DFT results

compound & space group & functional & total magnetic moment per atom [μ_B/atom] \\
\hline
Mn$_{5}$WSc$_{2}$B$_{2}$ & P4/mbm, tetragonal & r2SCAN & 1.0 \\
C$_{15}$H$_{14}$CoN$_{2}$O$_{4}$ & P-1, triclinic & r2SCAN+rVV10 & 0.0 \\